First-principles data

According to HSE06, Mg(Ag) (next to 10 Ag and 2 Al) in AlAg₂ (No. 10) (substitution level 1/16) has a density of states within about 0.4 eV of the Fermi level of 0.226 states/eV per atom.
At the HSE06 level, neutral Tl(Na) (site 2 of 2) in BiTlNa₂I₆ (No. 146) (vs. pure elements, 30 atoms/cell) (remark: doubtful: it includes the strain energy of another functional's geometry) shows a defect formation energy of 1.36 eV.
According to r²SCAN, Sc4MnCrCo6 (C2/m) has a net moment of 0.71 μB per atom.
According to r2SCAN+SOC, Sc₃GeS₂ (No. 164) has an energy of formation of -1.75 eV per atom.
According to optB86b-vdW, neutral As(Sb) (site 1 of 4) in Al₈As₃Sb₅ (No. 6) (vs. pure elements, 64 atoms/cell) (remark: doubtful: it includes the strain energy of another functional's geometry) has a defect formation energy of -0.70 eV.
According to PBEsol, quadruple perovskite V₄AgCu₃O₁₂ has a density of states within about 0.4 eV of the Fermi level of 0.389 states/eV per atom.
According to r²SCAN, the (010) surface of HgCd₄S₃Se₂ (No. 44) (film 10.5 angstroms in thickness) has a calculated smallest direct gap of 1.438 eV.
According to PBEsol, the (001) surface of NiWO4 (P21/c) (7.5 Å film) has a largest spin moment on one atom of 1.515 μB.
At the r²SCAN level, AlZn₃ (No. 123) shows a volume of 14.8 Å³ per atom.
According to r²SCAN, the (100) surface of HfFeMnSi₂ (No. 119) (film 7.4 angstroms in thickness) (remark: doubtful: it includes the strain energy of another functional's geometry) has a surface energy of 2.43 J/m².
At the HSE06 level, a neutral Sn-on-Ir antisite (site 2 of 3) in Sc2Ir3Sn2 (R3m) (28-atom cell) shows a density of states within about 0.4 eV of the Fermi level of 0.204 states/eV per atom.
According to PET-OMAD-S (machine-learned potential), the (0001) surface of Rh3In4 (R-3m) (14.5 Å film) has a surface energy of 1.07 J/m².
At the MACE-MPA-0 (machine-learned potential) level, NiPdCa₂As₄ (No. 6) shows a volume of 20.1 Å³ per atom.
According to r2SCAN+SOC, Sb(Bi) in BiZnPd₅ (No. 123) (substitution level 1/4) has a substitution energy of -0.80 eV.
According to PBEsol, the (112̄0) surface of LuNaPo₂ (No. 166) (film 6.6 angstroms in thickness) has an electron affinity of 3.60 eV.
At the MVS level, the (0001) surface of PuCl₃ (No. 176) (film 4.2 angstroms in thickness) (remark: doubtful) shows a work function of 4.64 eV.
According to r²SCAN, neutral V(Ti) (site 1 of 3) in Al₂Ti₃HfC₂ (No. 156) (supercell of 32 atoms) has a mean outward shift of the defect site's first shell of neighbours of 0.102 Å and a largest shift of a host atom of 0.103 Å.
At the r²SCAN level, neutral V(Hg) (site 4 of 4) in Hg₄MgSeTe₄ (No. 44) (vs. pure elements, 30 atoms/cell) shows a defect formation energy of 1.92 eV.
At the HSE06 level, neutral Ni(Si) (site 7 of 8) in NiPtTi₆Si₈ (No. 6) (supercell of 32 atoms) shows a density of states within about 0.4 eV of the Fermi level of 0.406 states/eV per atom.
According to HSE06+D3(BJ), Nb(Ta) in TaZrSe₂Te₂ (No. 164) (with 25% niobium) has a density of states within about 0.4 eV of the Fermi level of 0.329 states/eV per atom.
At the r²SCAN level, WNi₂Fe (No. 123) shows a density of states within about 0.4 eV of the Fermi level of 0.746 states/eV per atom.
According to r²SCAN, Cr₃V (No. 63) has a lattice constant a of 5.721 Å, a lattice constant b of 8.090 Å and a lattice constant c of 4.050 Å.
According to AM05, Ti2Pd2Au2InAl (P-4m2) has a density of states within about 0.4 eV of the Fermi level of 0.601 states/eV per atom.
According to HSE06+D3, a freestanding sheet of ScSe₂ (No. 2) (layer count 3) has a mean distance to the nearest neighbour of 2.547 Å, a height between the outermost atoms of 14.46 Å and a mean spacing of the layers of 5.622 Å.